{"formula": "wurtz-stannite Li2CdSiS4", "xc": "r2SCAN+rVV10", "formation energy from the elements [eV per atom]": -1.14}
{"formula": "orthorhombic thallium calcium bromide", "sg": "No. 62", "xc": "DFT-r2SCAN", "formation energy from the elements [eV per atom]": -1.79}